Calculated properties

With r²SCAN, we obtain for the (100) face of Cs3Au2 in Pnma an electron work function of 1.91 eV. With r2SCAN+rVV10, we obtain for Ba5In in C2/m an elongation of the crystal's equilibrium form of 1.12, a flatness of the crystal's equilibrium form of 1.114, a proportion of the equilibrium particle surface occupied by the dominant facet type of 22 %, a weighted surface energy of the Wulff shape of 0.40 J m⁻², a nanoparticle formation energy (size 5 nm) of -0.029 eV per atom and a sphericity (Wulff construction) of 0.93.